NO on a distorted clean cubic TaN(100) surface (coverage 0.65 × 10¹⁴ cm⁻², molecular state) was studied in RPBE (remark: the thin slab distorts; the surface is metastable, as it has a lower form; a bond of the surface opens), where its shortest adsorbate–surface N–Ta distance equals 1.84 Å.
Within rev-vdW-DF2//r2SCAN+rVV10, the reaction H2S(g) → S(surface) + H2(g) on ruthenium (0001) surface, bare before adsorption, with 11.9 × 10¹⁴ S atoms/cm² adsorbed (in-plane supercell area: 0.76 nm2) (remark: r2SCAN+rVV10 missed its lab check; a rebuilt layer, which a real surface needn't reach) is found to have an average ΔE of reaction over the coverage range from zero to the present coverage of -1.55 eV.
Within r²SCAN, BaAl2Si2 [Pnma] (r2SCAN structure, axes b < a < c) (remark: its Fermi surface is small, so slight doping could change this greatly) is found to have a product of bulk resistivity and electron mean free path for current along a, with constant mean free path of 216 ×10⁻¹⁶ Ω m², a product of bulk resistivity and electron mean free path for current along b, with constant mean free path of 110 ×10⁻¹⁶ Ω m², a product of bulk resistivity and electron mean free path for current along c, with constant mean free path of 420 ×10⁻¹⁶ Ω m² and a ρλ product (constant mean free path, from the direction-averaged conductivity) of 186 ×10⁻¹⁶ Ω m².
Within HSE06, W substituting for In adjacent to a Ga vacancy defect in monoclinic InGaZnO4 [P2/m] (cation-ordered phase, lowest-total-energy configuration at each defect charge) (remark: the supercell may bias an open shell's anisotropy; not checked against measurements) is found to have a minimum principal component of the elastic dipole tensor, charge state +2, Fermi level at the valence band maximum (positive for expansion) of -0.3 eV, a middle principal elastic dipole moment at charge +2, Fermi level at VBM (sign convention: positive expands the crystal) of 3.6 eV and a maximum principal elastic dipole, charge +2, EF − E_VBM = 0 (positive for expansion) of 12.3 eV.
An In atom (bonded to 6 O; 3.75 Å from the defect) at an O vacancy (charge +2; the missing O was bonded to 4 In; nearest metals In at 2.2 Å, In at 2.2 Å, In at 2.7 Å, In at 3.4 Å and In at 3.7 Å) in In-Ga-Zn oxide (amorphous, 4:1:1 metal atomic ratio) was studied in HSE06 on r2SCAN geometries (remark: such values missed their lab check, which had only other elements; a learned potential made the glass; includes a lasting rearrangement of the glass; the sign means little, as η is near 1), where its ¹¹⁵In quadrupolar coupling constant C_Q equals 219 MHz.
The reaction Si-O + HCl → Si-Cl + H-O of one molecule with one Si-O bond in a-SiO2 (1 OH per 6 Si, Si36O75H6 supercell) (attack on the Si of an SiO4 unit at one 1.61 Å bond chosen for a low saddle point, leaving O shared by 2 Si with a bridging angle of 140°) was studied in rev-vdW-DF2 on r2SCAN+rVV10 geometries (remark: not checked against measurements; the glass is a bond-switching model), where its energy of the pre-reaction complex relative to the gas-phase molecule and the bare glass equals -0.43 eV.
Within rev-vdW-DF2, an ordered monolayer of the alkyne C6H10 (R-C≡CH → RCC* + ½ H2, R = butyl) on clean W(110) (4.72 molecules/nm², 1 per cell) (remark: not checked against measurements) is found to have a monolayer formation energy per molecule from the uncoated substrate and the vapor (negative values favorable) of -3.93 eV, a ΔE_rxn per unit area (vs uncoated surface + gas, negative if exothermic) of -18.5 eV/nm² and a substrate workfunction (WF) before SAM deposition of 5.09 eV.
Within rev-vdW-DF2, the splitting of adsorbed SiH2N(C(CH3)(NCH3))(CH3) into surface-bound SiH2 and N,N'-dimethylacetamidinate fragments on the CoSi2(111) face terminated by silicon (Me-amd: N,N'-dimethylacetamidinate) (remark: this method missed its lab check) is found to have an Ea from the adsorbed reactant of 0.74 eV.
Within PBEsol + Boltzmann transport with a constant mean free path, cubic ScIr3B [Pm-3m] (after r2SCAN structural relaxation) (remark: not checked against measurements) is found to have a transverse orbital magnetoresistance Δρ/ρ at Bλ = 100 T nm (averaged over three axes) of 0.41 %, a transverse orbital magnetoresistance Δρ/ρ at Bλ = 1000 T nm (averaged over three axes) of 21 %, an ordinary (orbital) longitudinal magnetoresistance averaged over three axes at a field–mean-free-path product of 100 T nm of 0.33 % and an ordinary (orbital) longitudinal magnetoresistance averaged over three axes at a field–mean-free-path product of 1000 T nm of 18 %.
Within a mean-field microkinetic model on rev-vdW-DF2 (worse than guessing on published processes), thermal ALD of Rh on Rh(111) from Rh(EtCp)(CO)2, then chd (doses: 10 Pa for 2 s then 100 Pa for 10 s, with 5 s purges, chd: 1,3-cyclohexadiene) (remark: this model missed its lab check; the model has no sink for the precursor's carbon, so any that stays limits growth; self-limited growth, with solid C favoured) is found to have a net number of Rh atoms deposited per unit area per cycle at 400 °C of 0.16 atoms/nm².
The reaction [C5H4N]* + Hf(NMe2)4 → NMe2* + [C5H4N]Hf(NMe2)3* (Hf(NMe2)4 = tetrakis(dimethylamido)hafnium) at a full inhibitor layer of pyridine (bound by pyridine → C5H4N* + ½ H2; 4.7 per nm²) on bare Cu(111) (1.48 nm² cell) was studied in optB88-vdW//r2SCAN+rVV10 (remark: not checked against measurements; a surface atom is drawn up, over an unknown barrier; from a constrained structure, not a true saddle), where its ETS relative to the separated reactants equals 1.63 eV and its activation barrier relative to the adsorbed state equals 2.45 eV.
the gas-phase reaction Al(C2H5)2(CH3O) → AlH(C2H5)2 + HCHO was studied in ωB97M(2)//PBE0-D3(BJ) (remark: not checked against measurements), where its ΔHr(T = 298 K) equals 222.2 kJ/mol.
Within ωB97M-V/SMD//B3LYP-D4, the aqueous cleavage of the Si-O bond of Si(OSiH3)2(OH)-OSiH3 (a cluster model of SiO2) by HF with H3O⁺ (3 further explicit waters, etchant at 1 mol/L, its parts already together, associative path) (remark: this method missed its lab check) is found to have a reactant complex (RC) electronic energy relative to infinitely separated reactants of -42.2 kJ/mol, an electronic energy of TS1 (Si–F bond formation and H transfer) relative to the separated reactants of -15.1 kJ/mol, an electronic energy of formation of the first intermediate (adduct) from the isolated reactants of -28.7 kJ/mol, an electronic energy of the hydrogen-transfer transition state (TS2) referenced to the infinitely separated reactants of -21.0 kJ/mol, an electronic energy of the adduct intermediate IM2 with respect to the separated reactants of -41.5 kJ/mol and an electronic energy of the third transition state (Si–O bond breaking) with respect to the separated reactants of -40.2 kJ/mol.
Within rev-vdW-DF2 on r2SCAN+rVV10 geometries, a single S atom on freestanding pristine hexagonal 2L-SiO2 (remark: barely checked against measurements) is found to have an E_ads at the preferred site (vs. isolated atom, > 0 if bound) of 0.29 eV.
Within PBE0-D3(BJ)//ωB97X-D3(BJ), gaseous TaOI (name: iodooxotantalum) (remark: not checked against measurements; probably a little low, as the bonds to iodine come out too short) is found to have a vertical electron detachment energy of the anion of 1.85 eV.
Within LAK with a full core hole on r2SCAN geometries, an O atom (neighbours Ga at 1.84 Å (which has 4 O), Ga at 1.86 Å (4 O), Ga at 1.91 Å (5 O)) in am-Ga2O3 (melt-quench model no. 1, without defects, 1 eV smearing, energy calibration from the experimental ZnO peak position) (remark: such values missed their lab check; a learned potential made the glass) is found to have an O K-edge absorption onset at a cross section of 0.25 Mb of 532.93 eV, an O K-edge XAS intensity-weighted average energy (IWAE, 528–548 eV) of 538.84 eV, an E_peak (O K-edge XAS, peak 1 of 2) of 535.7 eV and an O K-edge NEXAFS peak energy (2nd peak out of 2) of 539.3 eV.